{"formula": "A-lanthana", "case": "C-for-O substitution (C_O), net spin moment: 1 μB for charge +3, 2 μB for charge +2, metastable defect configuration for charge +2", "xc": "HISS", "remark": "one charge is never the lowest (negative U); a lower electronic state was found; such values missed their lab check", "vertical PL energy, conduction band electron captured by the defect at q = +3 [eV]": 0.11, "vertical photoionisation energy for electron release from charge state +2 [eV]": 2.51}
{"formula": "a free-standing (110) film of 6 cation layers cut from tetragonal (P42/nmc) HfO2", "case": "indexed on a 3.6 × 3.6 × 5.2 Å cell, with 2 × (O added as a peroxide) on each face per 26 Å² cell", "xc": "one-shot HSE06 on r²SCAN+rVV10 orbitals and geometries", "remark": "not checked against measurements; it may have no barrier to the lower form; only metastable", "surface formation energy (mean of both faces, relative to the crystal and free O2 at 0 K) [J/m²]": 2.02, "relative energy (references: bulk monoclinic P21/c and free O₂, 0 K) [meV per cation]": 702.9}
{"formula": "C transport along the Σ9 (114) symmetric [1-10]-tilt grain boundary in face-centered cubic Ir", "xc": "r2SCAN", "remark": "this method missed its lab check", "activation enthalpy of diffusion in the [1-10] direction, including any defect formation enthalpy [eV]": 0.77, "activation enthalpy of diffusion in the [22-1] direction, including any defect formation enthalpy [eV]": 2.33, "activation energy difference relative to bulk diffusion, along the easiest direction [eV]": -0.77, "lowest grain-boundary diffusion activation energy relative to bulk, including the segregation energy [eV]": -2.60}
{"formula": "H bulk diffusion in Nb (bcc)", "xc": "RPBE", "remark": "the same calculation in r2SCAN missed its lab check", "migration barrier of interstitial H [eV]": 0.15}
{"formula": "alpha-quartz GeO2", "sg": "P3121", "case": "Al on Ge's site next to interstitial H, charge +1, spin 1/2, about C1 symmetry, nucleus: O with 1 Al at 1.69 Å and 1 Ge at 1.73 Å, 2.8 Å from the atom with the most spin", "xc": "PBEsol on HSE06 geometries", "remark": "HSE06, which gave the structure, may spread the hole too far", "isotropic hyperfine parameter a for ¹⁷O [MHz]": -3.01, "anisotropic part b of the ¹⁷O hyperfine interaction (A∥ = a_iso + 2b) [MHz]": -16.5, "CQ(¹⁷O) [MHz]": -4.94, "N↑ − N↓ in the atom's Voronoi cell [electrons]": 0.109}
{"formula": "F⁻-induced Si–O bond scission in the SiO₂ model cluster Si(OH)₃-OSi(OH)₂F in water", "case": "with 3 extra explicit water molecules and 1 M etchant, via an associative route", "xc": "r²SCAN-D4/SMD//B3LYP-D4", "remark": "this method missed its lab check", "ΔG‡(25 °C, largest rise from reactants or any earlier minimum) [kJ/mol]": 53.2, "log10(k_Eyring/s⁻¹) per bond at 25 °C with 1 mol/L etchant": 3.5}
{"formula": "β-Si3N4(0001) with 6.0 NH2 and 6.0 NH per nm²", "case": "band of the antisymmetric N-H stretch of NH2 bonded to Hf (one mode per cell) at the reacting site before the step N-Hf(NH2)(NEtMe)2* + NH3 → N-Hf(NH2)2(NEtMe)* + HNEtMe (earlier: Hf(NEtMe)4 binds at N-H and loses NEtMe as HNEtMe, then NH3 replaces the grafted group's NEtMe with NH2, releasing HNEtMe), 1.5 nm² cell", "xc": "rev-vdW-DF2", "remark": "not checked against measurements", "IR intensity per cell with the field normal to the surface [km/mol]": 0.0}
{"formula": "CH₃CH₂OH* dissociation to CH₃CH₂O* + H* on I/Mo(110) with 5.3 I atoms/nm²", "case": "A = 1.12 nm²", "xc": "harmonic transition-state theory on rev-vdW-DF2", "remark": "this method missed its lab check on clean surfaces' barriers; the layer rearranges into a higher form than its reference, and a lower one may exist; any barrier to entering the layer is left out", "log10 of the unblocked reaction probability per gas-surface encounter at 300 °C (no blocking by the layer)": -0.4}
{"formula": "a-InZnO (In:Zn = 1:3)", "case": "O atom (neighbours Zn at 1.94 Å (which has 3 O), Zn at 2.01 Å (4 O), Zn at 2.02 Å (4 O), Zn at 2.15 Å (4 O); 1.52 Å from the defect) at an O vacancy (charge +2; the missing O was bonded to 4 Zn; nearest metals Zn at 1.8 Å, Zn at 1.9 Å, Zn at 2.0 Å, Zn at 2.1 Å and Zn at 3.0 Å)", "xc": "HSE06 on r²SCAN geometries", "remark": "such values missed their lab check; a learned potential made the glass", "¹⁷O C_Q [MHz]": 2.16, "asymmetry ηQ of the quadrupole coupling tensor": 0.34}
{"formula": "polar orthorhombic (Pca21) Hf₀.₅Zr₀.₅O₂ with Ce on 12.5% of the cation sites", "case": "(111) film with εxx = εyy = 0% in the film plane, one Hf₁₄Zr₁₄Ce₄O₆₄ SQS supercell, homogeneous reversal via space group Pbcm, O atoms traversing the cation planes", "xc": "LDA", "remark": "the same calculation in r2SCAN+rVV10 missed its lab check; real films switch at far lower fields", "homogeneous-switching coercive field from the path's steepest slope, forward [MV/cm]": 15.9, "ideal coercive field from the steepest point of the switching energy profile, backward [MV/cm]": 16.0}
{"formula": "amorphous phase of In-Ga-Zn-O with 2:1:2 cation stoichiometry", "case": "In atom (with a share of the trapped electrons; neighbours O at 2.05, 2.21 and 2.22 Å; nearest metal Zn at 2.71 Å; 3.73 Å from the defect) at interstitial H (charge -1; as a hydroxyl; nearest metals In at 2.7 Å, Zn at 2.7 Å, Zn at 2.7 Å, Ga at 2.9 Å and Zn at 3.0 Å)", "xc": "LAK ΔSCF on r²SCAN geometries", "remark": "not checked against measurements; a learned potential made the glass; metals trap two of the electrons, and in HSE06 such forms are almost never as stable as charge +1; includes a lasting rearrangement of the glass; without the cell's charged background, about 0.2 eV higher per unit of positive charge", "In 3d core-level binding energy shift relative to the In average in the defect-free film [eV]": -0.37}
{"formula": "gas-phase addition pathway from MoOCl₄ + HCOOH to Mo(HCOO)(OH)Cl₄", "xc": "PW6B95-D3(BJ)//ωB97X-D3(BJ)", "remark": "not checked against measurements", "enthalpy of the singlet transition state relative to the separated reactants at 298 K [kJ/mol]": 91.7}
{"formula": "alpha-aluminum oxide", "case": "missing O atom next to a La-for-Al substitution (v_O–La_Al), charge -1, spin 1/2, about C1 symmetry, nucleus: O with 4 Al at 1.85 to 1.97 Å, 3.62 Å from the atom with the most spin", "xc": "PBEsol on HSE06 geometries", "isotropic hyperfine parameter a for ¹⁷O [MHz]": -49.4, "anisotropic part b of the ¹⁷O hyperfine interaction (A∥ = a_iso + 2b) [MHz]": -3.56, "CQ(¹⁷O) [MHz]": 1.86, "N↑ − N↓ in the atom's Voronoi cell [electrons]": 0.036}
{"formula": "bare Co(0001) surface", "case": "O atom (bonded to H and O, and to Co of the surface) of intact adsorbed H2O2, adsorption density 1.19 nm⁻²", "xc": "r²SCAN ΔSCF on r²SCAN+rVV10 geometries", "remark": "at best metastable, as a reacted form is lower", "EB(O 1s) (EF = 0, calibrated to one experimental line) [eV]": 532.70}
{"formula": "a single Zn adatom on Cu(110)", "xc": "RPBE", "remark": "the same calculation in r2SCAN+rVV10 missed its lab check on metal adatoms", "adatom adsorption energy E_ads (gas-phase atom as zero, negative if bound) [eV]": -0.999}
{"formula": "gas-phase oxidative addition Ru(PhEt) + H2S → RuH(PhEt)(SH)", "case": "PhEt: ethylbenzene", "xc": "ωB97X-D3(BJ)", "q_Hirshfeld(Ru) in the product [e]": 0.25}
{"formula": "Zn2SnO4", "sg": "P4122", "case": "B on Sn's site, with the pure elements as reservoirs", "xc": "HSE06", "remark": "not checked against measurements", "formation energy (EF = Eg/2) [eV]": 0.93, "most stable charge state with the Fermi level at midgap [e]": -1, "formation energy E_f of the defect with charge +2 for a Fermi level at the top of the valence band [eV]": -0.81, "formation energy E_f of the defect with charge +1 for a Fermi level at the top of the valence band [eV]": 0.15, "formation energy E_f of the defect with charge 0 for a Fermi level at the top of the valence band [eV]": 1.35, "formation energy E_f of the defect with charge -1 for a Fermi level at the top of the valence band [eV]": 2.59}
{"formula": "Ru(10-10) with 1.1×10¹⁴ F/cm² on its terrace", "case": "etch step *RuO + *F → RuOF(g) (the Ru is an adatom, and takes F from the terrace), cell area 0.92 nm²", "xc": "r²SCAN+rVV10", "remark": "not checked against measurements; its electronic state is in doubt; r2SCAN+rVV10's magnetism here may be an artefact", "ΔE_reaction (product adsorbed, most stable form found) [eV]": -0.39}
{"formula": "lone V ad-atom on Hf(0001)", "xc": "transition-state theory on r²SCAN+rVV10 with PBEsol's prefactor", "remark": "this method missed its lab check on barriers; the slab's magnetism may be an artefact", "k_hop per path along the easiest direction (T = 25 °C) [s⁻¹]": 4.3e+10}
{"formula": "oxygen vacancy near the a-La₂O₃/a-SiO₂ interface", "case": "site in the amorphous La₂O₃ film, 3.1 Å off interface 1, CN = 4 (La)", "xc": "HSE06", "remark": "one site in one model", "total spin magnetisation in charge state +1 [Bohr magnetons]": 1, "smallest La-La interatomic distance across the vacant site (charge state +1) [Å]": 3.92, "largest local magnetic moment by Hirshfeld analysis, on La, charge state +1 [Bohr magnetons]": 0.32}
{"formula": "clean anatase TiO₂(101) surface", "case": "N atom (bonded to N, and to Ti of the surface) of intact adsorbed N2O, adsorption density 0.86 nm⁻²", "xc": "PBEsol ΔSCF on r²SCAN+rVV10 geometries", "remark": "less sure, as electrons probably drifted into a level that the hole pulls down", "N 1s BE (vs. E_vac of the adsorbate-free surface, one-point calibration to experiment) [eV]": 407.26}
{"formula": "bixbyite indium(III) oxide", "case": "Te-for-O substitution (Te_O), total magnetization (μB): 1 for q = +1, 0 for q = 0", "xc": "r²SCAN + one-dimensional multiphonon theory with HSE06 coupling", "remark": "one charge is never the lowest (negative U); other routes probably dominate; depends on where the coupling is taken; such values missed their lab check badly, and real capture can be far faster", "direct nonradiative multiphonon electron capture cross section at T = 300 K, initial charge state +1 [cm²]": 5.4e-17}
{"formula": "SiBrN(CH₃)₂* → SiN(CH₃)₂* + Br* on the Si-terminated Mo₅Si₃(110) surface", "xc": "harmonic transition-state theory on RPBE//rev-vdW-DF2", "log10 of the forward rate constant in s⁻¹ at 200 °C": 9.4, "log10 of the forward rate constant in s⁻¹ at 300 °C": 10.0, "log10 of the forward rate constant in s⁻¹ at 400 °C": 10.4, "base-10 logarithm of the per-site reverse rate constant in s⁻¹ at 300 °C and unit coverages": 3.9}
{"formula": "Si(100)-(2×1), with one NH2 and one H on each dimer, and every NH2 on the same side of the row", "case": "surface N atom (bonded to 2 H and Si, and to Al of the adsorbate; donating an H bond to N; 0.1 Å below the adsorbate-free surface's top heavy atom) beside intact adsorbed AlMe3, coverage 0.85 per nm²", "xc": "r²SCAN+rVV10", "smallest bond length d(N–H) [Å]": 1.02, "maximum N–H bond length [Å]": 1.03, "interatomic distance between bonded N and Si atoms [Å]": 1.82, "length of the N-Al bond to the adsorbed species [Å]": 2.04, "H···N distance of the donated hydrogen bond [Å]": 2.23}
{"formula": "fluorinated wurtzite ZnO(10-10), with 11.9 F per nm²", "case": "ligand transfer F* + SiI(CH3)3 → I* + SiF(CH3)3, which hands I to a top Zn atom (originally bonded to 4 F and 1 O), 1.34 nm² cell", "xc": "transition-state theory on r²SCAN+rVV10", "remark": "this method missed its lab check on barriers; a higher saddle may lie on the way; the surface is metastable, as it has a lower form", "log10 of the rate constant (s⁻¹) from the adsorbed state at 150 °C": 7.8, "log10 of the rate constant (s⁻¹) from the adsorbed state at 250 °C": 8.8, "log10 of the rate constant (s⁻¹) from the adsorbed state at 350 °C": 9.4}
{"formula": "Si0.5Ge0.5(100)-(2×1), with one Cl on each dimer atom", "case": "etch step (*Ge)(*Si)GeCl2 + Cl(g) → (*Ge)GeCl3 + *Si• (Cl• breaking the Ge-Si back bond, from the Ge side; once the site has reacted with 1 Cl2), at a site where one Ge atom starts bonded to Cl at 2.18, Cl at 2.27, Si at 2.44, Ge at 2.53 Å, 1.22 nm² cell", "xc": "r²SCAN+rVV10", "remark": "this method missed its lab check on barriers; includes the strain of a crowded layer; one random arrangement of the alloy; semilocal DFT tends to lower or remove radicals' barriers; the path was followed in a higher electronic state; the saddle may be that of another motion; without the halogen atom's spin-orbit coupling", "transition-state energy vs. reactants at infinite separation [eV]": -0.12}
{"formula": "tetragonal perovskite PTO", "case": "Cr in an interstitial position (Crᵢ)", "xc": "DD-RSH-CAM", "remark": "a lower state may be missing; less sure for a partly filled d or f shell; a less sure level; this method missed its lab check", "(+/0) defect level below the bottom of the conduction band [eV]": 0.47}
{"formula": "the gas-phase protolysis MoI4 + CH3CH(CH3)OH → Mo(CH3CH(CH3)O)I3 + HI", "xc": "r²SCAN-D4//ωB97X-D3(BJ)", "remark": "the same calculation in ωB97M-V missed its lab check on activation energies", "TS enthalpy relative to isolated reactants (triplet surface, T = 298 K) [kJ/mol]": 16.2}
{"formula": "α-cristobalite SiO₂(101) surface with 4.9 single silanol groups per nm²", "case": "Sb atom (in C2H7NSSb; bonded to N and S, and to O of the surface) of the adsorbed product of the step O-Sb(NMe2)2* + H2S → O-Sb(NMe2)(SH)* + HNMe2 (earlier: Sb(NMe2)3 binds at O-H and loses NMe2 as HNMe2), adsorption density 0.61 nm⁻²", "xc": "PBEsol ΔSCF on r²SCAN+rVV10 geometries", "remark": "its lab check passed, but had no case like this; its calibration, in a metal, may not carry over; the product may have lower forms; less sure, as electrons probably drifted into a level that the hole pulls down", "Sb 3d5/2 BE (vs. E_vac of the adsorbate-free surface, one-point calibration to experiment) [eV]": 535.85}
{"formula": "CH₃OH* dissociating to CH₃O* + H* on Rh(111) at 2.5 Me-amd/nm²", "case": "1.57 nm² cell, Me-amd: N,N'-dimethylacetamidinate", "xc": "r²SCAN+rVV10//rev-vdW-DF2", "remark": "the same calculation in rev-vdW-DF2 missed its lab check on clean surfaces' barriers; the slab's lower magnetic state isn't used; it binds differently on the clean surface; the clean surface's cell may differ in width", "change in apparent activation energy relative to the clean surface, both measured from the gas phase [eV]": -0.16}
{"formula": "2H-molybdenum diselenide", "case": "Fe-for-Mo substitution (Fe_Mo)", "xc": "r²SCAN+rVV10 with HSE06 band edges", "remark": "a further charge may be stable; a charge may not be stable; this method missed its lab check", "lowest thermodynamically stable charge state [e]": -2}
{"formula": "nitrogen on the oxygen site near the interface of a-HfO₂ on a-SiO₂", "case": "site in the amorphous HfO₂ film, 1.3 Å off interface 1, CN = 3 (Hf)", "xc": "HISS", "remark": "one site in one model; includes a wider rearrangement of the stack; the same calculation in HSE06 missed its lab check", "thermodynamic transition level ε(+2/-1) relative to the valence band maximum of amorphous HfO₂ [eV]": 2.70}